DFT results

compound	case	functional	remark	Ga 2p XPS binding-energy shift from the element's average in the defect-free film (mean over 5 Ga-occupied sites) [eV]	minimum Ga 2p core-level binding-energy shift over 5 Ga sites (relative to the Ga mean in the defect-free film) [eV]	maximum ΔE_B(Ga 2p) over 5 Ga-occupied sites, referenced to the mean for Ga in the defect-free film [eV]
low-density a-InGaZnO4 model with ρ = 4.75 g·cm⁻³	metal with a share of the trapped electrons at an O vacancy holding one H (charge -1; with two electrons trapped on metals)	r2SCAN ΔSCF	not checked against measurements; a learned potential made the glass; without the cell's charged background, about 0.2 eV higher per unit of positive charge; some sites may ionize in a larger cell; some sites aren't minima in HSE06; most sites are probably less stable than at charge +1	-0.66	-0.99	-0.03